First-principles data

Task: estimate the r2SCAN+rVV10 result for the ligand transfer F* + Hacac → acac* + HF, which hands acac to a top Ga atom (originally bonded to 5 F) on GaF3(01-12), fivefold site (surface unit cell of 2.01 nm²).
Answer: length of the new O-Ga bond in the product 1.84 Å